Calculated properties

| Compound | Space group | Case | Functional | Work function [eV] |
|---|---|---|---|---|
| Sc3Pd2Zn3(10-10) surface | P-62m, #189 | 17.9 Å thick film | PBEsol | 3.48 |
| Ir2CoZn | - | (100) film, thickness: approx. 9 Å | vdW-DF-C09 | 4.96 |